First-principles data

We ran rev-vdW-DF2 on a two-dimensional (2D) nanosheet of 2H-VS2 (4L) and found that its electronic density of states near the Fermi level (within about 0.2 eV) is 0.515 states/eV per atom, its spin polarization around the Fermi energy is -31.30 % and its largest single-site spin moment (m_max) is 0.754 μB.